Simulation summary

- cubic Y$_{2}$O$_{3}$, $\mathrm{N_{O}}$–$\mathrm{N_{O}}$ pair, charge +1, spin 1/2, about C2 symmetry, nucleus: N with 1 N at 1.38 Å and 3 Y at 2.27 to 2.48 Å, part of the defect and with the most spin, mean of 2 alike: HSE06 isotropic ¹⁴N hfcc 12.9 MHz, axial part b of the ¹⁴N hyperfine interaction (A∥ = a$_{iso}$ + 2b) 21.8 MHz, quadrupolar coupling constant C$_{Q}$ for nitrogen-14 -4.29 MHz, asymmetry of the EFG tensor 0.43, Voronoi spin population of the atom 0.445 electrons, s contribution to the site's PAW-sphere spin magnetisation 0.010 electrons
- BaZrO$_{3}$ (perovskite, 8 f.u.) with Sc-for-Zr substitution (×2) and O vacancy (×1), lowest-energy ordering among those sampled, stress-free, SG Amm2, pseudocubic lattice parameters ordered a ≤ b ≤ c: PBEsol (remark: the same calculation in PBEsol on the r2SCAN+rVV10 structure missed its lab check; its symmetry isn't settled) a-axis high-frequency permittivity ε$_{∞}$ 4.85, ε$_{∞}$ along b 4.85, optical dielectric constant along the c axis 4.80
- beta-Ga$_{2}$O$_{3}$, $\mathrm{H_{i}}$–$\mathrm{Li_{Ga}}$ pair, charge +1, spin 1, on the Ga site with 4 O at a mean 1.84 Å, about Cs symmetry, nucleus: Ga with 4 O at 1.83 to 1.86 Å, 3.26 Å from the atom with the most spin, mean of 2 alike: PBEsol on HSE06 geometries ⁶⁹Ga quadrupole coupling constant 17.6 MHz, Voronoi spin population of the atom -0.001 electrons
- (0001)-oriented β-Si$_{3}$N$_{4}$ with 6.0 NH$_{2}$ and 6.0 NH surface species per nm², band of the twist of CH2 bonded to C and Si (mixed with the rock of CH3 bonded to C; one mode per cell) at the reacting site after the step N-H* + Si(nPr)(OMe)3 → N-Si(nPr)(OMe)2* + MeOH, 1.5 nm² per periodic cell: rev-vdW-DF2 (remark: such values missed their lab check in r2SCAN+rVV10; the product may have lower forms) band position (harmonic approximation) 986 cm⁻¹
- α-cristobalite SiO$_{2}$(101) surface with 4.9 single silanol groups/nm², reaction Zr-O-H* + InMe3 → Zr-O-InMe2* + CH4 (next cycle's ligand exchange; following O-H* + ZrCl4 → O-ZrCl3* + HCl and then O-ZrCl3* + H2O → O-ZrCl2(OH)* + HCl and then O-ZrCl2(OH)* + H2O → O-ZrCl(OH)2* + HCl and then O-ZrCl(OH)2* + H2O → O-Zr(OH)3* + HCl; the grafted Zr is bonded to one O and one OH of the surface), A$_{cell}$ = 1.63 nm²: r2SCAN+rVV10 vibrational zero-point contribution to the energy barrier from the adsorbed state -0.05 eV, zero-point energy correction to the transition-state energy relative to the separated reactants 0.00 eV, ΔE$_{ZPE}$ for reactant adsorption before reaction 0.04 eV
- the reaction HCHO* → CH2* + O* on Ru(0001) precovered with 5.9 Cl per nm², 1.02 nm² cell: rev-vdW-DF2 (remark: this method missed its lab check on clean surfaces' barriers) intrinsic activation energy of the surface step, from the adsorbed reactant 0.97 eV, reverse activation barrier from the separately adsorbed products 1.87 eV, coverage-induced shift of the transition-state energy from its clean-surface value, both relative to the gas phase 0.67 eV
- a-InZnO (In:Zn = 2:1), O atom (bonded to 3 In and 1 Zn; 3.03 Å from the defect) at interstitial H (charge -1; as a hydroxyl; nearest metals Zn at 2.1 Å, Zn at 2.4 Å, In at 2.7 Å, In at 2.8 Å and In at 2.9 Å): LAK on r2SCAN geometries (remark: such values missed their lab check; a learned potential made the glass; it may ionize in a larger cell; metals trap two of the electrons, and in HSE06 such forms are almost never as stable as charge +1) C_Q(¹⁷O) 1.78 MHz
- a-GeS$_{2}$, one Ne atom, at one cell's bottleneck, in a ring of 9 Ge and 9 S atoms, centred 2.63 Å from the nearest atom of the undisturbed glass, closest contact Ne to S 2.94 Å: r2SCAN+rVV10 (remark: a learned potential made the glass) hop distance over the barrier 4.8 angstrom, largest net host-atom displacement for the hop across the barrier 0.2 angstrom, single-jump E$_{a}$ from the less stable side (coarser settings) 0.08 eV, single-jump E$_{a}$ from the more stable side (coarser settings) 0.20 eV
- one adsorbed Ta atom on an Al(100) substrate: RPBE (remark: the same calculation in r2SCAN+rVV10 missed its lab check on barriers; the adatom is metastable, as it's lower once it enters or rearranges the surface) E$_{a}$ for exchange with a surface atom 0.097 eV
- clean copper (111) surface, reaction CoCp(CO)2 → Co(C5H5)(CO)* + CO* (dissociative adsorption), in-plane supercell area 0.88 nm²: rev-vdW-DF2//r2SCAN+rVV10 (remark: not checked against measurements; a structure isn't fully relaxed) pre-reaction adsorption energy, negative when bound -0.89 eV, product energy referenced to the separated reactants -1.06 eV
- amorphous In-Ga-Zn oxide (In:Ga:Zn = 2:1:3), Ga atom (bonded to 4 O; 3.15 Å from the defect) at interstitial H (charge -1; as H on metal; nearest metals Ga at 1.6 Å, In at 1.9 Å, Zn at 2.7 Å, Zn at 3.0 Å and Ga at 3.2 Å): r²SCAN (remark: not checked against measurements; a learned potential made the glass; usually not the lowest form at this charge; without the cell's charged background, about 0.2 eV higher per unit of positive charge; with the core hole its sign may differ) ΔE$_{B}$(Ga 1s, initial state) with respect to the pristine-film Ga average -0.15 eV, initial-state Ga 1s core-level binding energy shift relative to the same atom in the defect-free structure -0.02 eV
- monoclinic HfO2 (P21/c), Mg on Hf's site next to interstitial Li, charge 0, spin 1/2, about C1 symmetry, nucleus: Hf with 7 O at 2.03 to 2.23 Å, 2.18 Å from the atom with the most spin: HSE06 (remark: this charge is never the stable one) Voronoi spin population of the atom -0.011 electrons, N$_{p}$↑ − N$_{p}$↓ in the atom's PAW sphere -0.001 electrons, d contribution to the site's PAW-sphere spin magnetisation -0.012 electrons
- w-AlN, $\mathrm{C_{N}}$–$\mathrm{Be_{Al}}$ pair, global-minimum configuration found for each charge state: r²SCAN (remark: the pair may not be bound; its two charges lie on unlike sites or axes; not checked against measurements) (−1/−2) defect level above the top of the valence band 2.40 eV, ∂(ε(-1/-2) − E$_{VBM}$)/∂P 3 meV/GPa, pressure coefficient of E$_{C}$ − ε(-1/-2) 39 meV/GPa
- interstitial H near the interface of HfO2 on In-terminated InAs(001), 1.3 Å into the InAs from interface 1, the upper cation-terminated (001) face of InAs against HfO2, bonded to 1 O at charge +1, bonded to 1 O at charge -1: TASK (remark: one site in one model; one charge is only metastable; its depth differs with its charge; the same calculation in HSE06 missed its lab check) defect transition level (+1/0) above E$_{V}$ of InAs 2.48 eV
- an O vacancy near the interface of GeO2 on Ge(001), 0.6 Å into the amorphous GeO2 from interface 1, total charge 0, reaction: among the atoms of Ge-Ge + NH3, a step that breaks N-H and forms Ge-H: HSE06 (remark: one path at one site in one model; an end point may not be fully relaxed; the path dips below its start; not checked against measurements) relative energy of the initial state (zero: separated neutral site and NH$_{3}$ gas molecule) -0.32 eV
- bare Ge(100) p(2×2) surface with tilted dimers, Cl atom (bonded to Al, and to Ge of the surface) of intact adsorbed AlMe2Cl, adsorption density 0.78 nm⁻²: HSE06 ΔSCF on r2SCAN+rVV10 geometries (remark: its lab check passed, but had no case like this; at best metastable, as a reacted form is lower) Cl 2p3/2 binding energy (referenced to the vacuum level of the adsorbate-free surface, calibrated to one measured line) 203.77 eV